When Ag2CuAl (Cm) (Cm order with 50% unlike pairs) is calculated with PET-MAD-S 1.6 (machine-learned potential), the total energy with respect to the Cm configuration with 100% unlike-atom pairs is 12.58 meV per atom.

We ran revPBE+D3(BJ) on SnCdO2 (Cm) (Cm order with 33% unlike pairs) (remark: doubtful: it includes the strain energy of another functional's geometry) and found that its total energy with respect to the Cm configuration with 100% unlike-atom pairs is 96.52 meV per atom.